| crystal | symmetry | system | functional | remark | result | lab value |
|---|---|---|---|---|---|---|
| monoclinic CrF₄ | P2₁/c, #14 | - | rVV10 | - | calculated energy gap 0.00 eV | - |
| hexagonal Ni₂La₂I | P-6m2, #187 | - | MACE-MPA-0 (machine-learned potential) | - | formation energy -0.79 eV per atom | - |
| Sn3Ge2Si3 | P3m1 | - | GFN1-xTB (tight binding) | - | compression modulus 60 GPa | - |
| Sn3Ge5 | Cm | - | PBEsol | - | DOS within ~0.2 eV of EF 0.073 states/eV per atom | - |
| α-O | C2/m, #12 | - | rVV10 | doubtful | a-axis length 4.117 Å; unit-cell edge length b 5.304 Å; c lattice constant 3.360 Å; avg. NN distance rNN 1.227 Å; shortest O–neighbor distance in the first coordination shell 1.227 Å; distance from oxygen to the furthest atom in its first coordination sphere 1.227 Å | - |
| rhombohedral InAu₃Sc₄ | R-3m, #166 | 3 GPa | r2SCAN | - | volumetric strain -2.698 % | - |
| NbVB8 | C2/m | at 6 GPa | CHGNet 0.3.0 (machine-learned potential) | without LO-TO splitting | ω_max(Γ) 899 cm⁻¹ | - |
| tetragonal AgRb₅O₂Te | P4/mmm, #123 | - | r2SCAN | - | highest Γ-point phonon frequency of the simulation cell 521.5 cm⁻¹ | - |
| tetragonal CuAg₂Fe | P4/mmm, #123 | - | PBEsol | - | formation energy 0.27 eV per atom | - |
| CdZnSn2Sb4 | I-4 | at 4.5 GPa | HSE06 | - | calculated direct band gap 0.706 eV | - |
| orthorhombic Zn₃Pt₂Mg | Cmmm, #65 | - | HSE06 | - | DOS within ~0.4 eV of EF 0.263 states/eV per atom | - |
| monoclinic BSCl | P2₁/m, #11 | - | LDA | - | atomic volume 17.4 Å3/atom | - |
| orthorhombic AlTi | Pmma, #51 | - | MN15-L | - | calculated energy gap 0.00 eV | AlTi (phase not stated): band gap = 0 eV (metallic, no gap) |
| monoclinic Au₂Y₂SO₃ | Pm, #6 | - | r2SCAN | - | reciprocal of the direction-averaged inverse hole effective mass 1.087 m₀; Hill shear modulus 18.63 GPa; isotropic Young's modulus in the Voigt–Reuss–Hill (VRH) scheme 51.48 GPa; highest Γ-point phonon frequency of the simulation cell 604.3 cm⁻¹; Poisson's ratio (Voigt–Reuss–Hill average) 0.382; longitudinal acoustic velocity (polycrystalline average) 3.626 km s⁻¹ | - |
| monoclinic Pd₄Hf₃Lu | Cm, #8 | - | r2SCAN | - | atomic volume 19.0 Å3/atom | - |
| orthorhombic In₄PAsSb₂ | Pmm2, #25 | - | PET-OMat-S+D3(BJ) (machine-learned potential) | - | formation energy -0.08 eV per atom | - |
| tetragonal VTa₂C₂Si | I4mm, #107 | - | r2SCAN | - | a-axis length 2.996 Å; c lattice constant 17.39 Å; ρ 9.891 g/cm³; avg. NN distance rNN 2.199 Å | - |
| monoclinic MnCd₂I₂Cl₄ | C2/m, #12 | - | optB86b-vdW | doubtful: it includes the strain energy of another functional's geometry | formation energy -1.09 eV per atom | - |
| cubic VCo | Pm-3m, #221 | - | PBEsol | - | formation energy -0.08 eV per atom | - |
| cubic CuNi₇ | Fm-3m, #225 | using the Ni₇Ag cell parameters | MACE-MPA-0 (machine-learned potential) | - | minimum optical phonon frequency ω_min at the Γ point (imaginary modes negative) 114.8 cm⁻¹ | - |
| trigonal Mn₆N | P-31m, #162 | biaxially strained by +0.8% in the (0001) plane | TM | doubtful: the cell isn't fully relaxed | atomic volume 9.9 Å3/atom | - |
| orthorhombic Al₂Fe₂ReCr₃ | Fmmm, #69 | - | AM05 | - | calculated energy gap 0.00 eV | - |
| tetragonal GaLi₂BTe₄ | I-4, #82 | - | PBEsol0 | - | calculated direct band gap 3.142 eV | - |
| monoclinic Ga₃InAs₃Sb | Pm, #6 | - | optPBE-vdW | - | Hill shear modulus 28.58 GPa; isotropic Young's modulus in the Voigt–Reuss–Hill (VRH) scheme 71.88 GPa; Poisson's ratio (Voigt–Reuss–Hill average) 0.258; calculated Vickers hardness (empirical relation) 4.315 GPa; longitudinal acoustic velocity (polycrystalline average) 4.133 km s⁻¹; polycrystalline shear wave velocity 2.362 km s⁻¹ | - |
| Na2Ga2SSe3 | C2 | - | HSE06 | - | a-axis length 11.55 Å; unit-cell edge length b 6.558 Å; c lattice constant 6.485 Å; ρ 3.652 g/cm³; avg. NN distance rNN 2.458 Å; β (conventional cell) 122.8 degrees | - |
| tetragonal Al₃CuAg | I4mm, #107 | - | PBEsol | without LO-TO splitting | ω_max(Γ) 264 cm⁻¹ | - |
| tetragonal PbZnTe₂ | P-4m2, #115 | - | HSE06 | doubtful: the cell and its end members may not have kept one structure | ΔH_mix relative to ZnTe (F-43m) and PbTe (F-43m) 73.27 meV per atom | - |
| tetragonal AlInAg₂Pt₂Ti₂ | P-4m2, #115 | - | PBEsol | - | atomic volume 16.1 Å3/atom | - |
| Ca3AgSn2 | P4/mmm | - | PBEsol | - | atomic volume 26.1 Å3/atom | - |
| trigonal In₃TeIS | P3m1, #156 | - | r2SCAN | - | DOS within ~0.2 eV of EF 0.156 states/eV per atom | - |
| Zr2AuAg | Cmmm | - | HSE06 | doubtful: it relaxed to a cell whose proportions differ from the given one's by over 8% | compression modulus 121 GPa | - |
| BaCuSn3 | I4mm | - | PBEsol | - | ρ(300 K) 17.1 micro-ohm cm | - |